r2SCAN predicts that Sr<sub>3</sub>Al<sub>2</sub>P<sub>4</sub> (space group C2/c) has a bulk modulus B<sub>0</sub> of 56 GPa.

r2SCAN predicts that BeCdGe<sub>2</sub>P<sub>4</sub> (space group I-4) has a formation enthalpy of -0.21 eV per atom.

the study of adsorption in the RPA (on RPBE's orbitals and structures) predicts that a (0001)-oriented Ni<sub>7</sub>B<sub>3</sub> surface (space group P6<sub>3</sub>mc) has a ΔE<sub>RPA</sub>(top − best non-top site) for CO of -0.03 eV.

PBEsol gives Ca<sub>2</sub>Rh<sub>3</sub>Sb (space group R-3m) an average volume per atom of 18.6 Å^3/atom.

the study of doping limits (r²SCAN+rVV10, against HSE06's band edges) predicts that Ag<sub>2</sub>MgGeTe<sub>4</sub> (space group I-42m) has an n-type doping limit below the conduction band minimum of 0.37 eV, a p-type doping limit above the VBM of -0.04 eV and a larger of the doping-limit offsets E<sub>C</sub> − E<sub>lim</sub>(n) and E<sub>lim</sub>(p) − E<sub>V</sub> of 0.37 eV.

r²SCAN+rVV10 gives B2 FeCo (space group Pm-3m) a magnetization M of 2.40 μ_B/atom. Experimentally, FeCo (Pm-3m) has a saturation moment per atom of 2.5 μB (0 K).

r²SCAN+rVV10 predicts that Ti<sub>3</sub>AlB<sub>4</sub> (space group Pmmm) has a bulk modulus B<sub>0</sub> of 204 GPa.

r²SCAN+rVV10 predicts that stibioclaudetite (SbAsO<sub>3</sub>) (space group P2<sub>1</sub>/c) has a formation enthalpy of -1.39 eV per atom.

the study of doping limits (r²SCAN, against HSE06's band edges) predicts that MgCdGe<sub>2</sub>P<sub>4</sub> (space group I-4) has an n-type doping limit below the conduction band minimum of 0.43 eV and a p-type doping limit above the VBM of 0.30 eV.

r2SCAN predicts that a (100)-oriented Sc<sub>16</sub>MgCo<sub>24</sub>Ir<sub>7</sub> surface (space group C2/m) has a surface energy per unit area of 2.00 J m-2.

r2SCAN gives Ag<sub>2</sub>GaBSe<sub>4</sub> (space group I-4) a formation enthalpy of -0.33 eV per atom.

LDA gives Ca<sub>4</sub>PdCu<sub>3</sub> (space group Pmm2) a magnetization M of 0.00 μ_B/atom.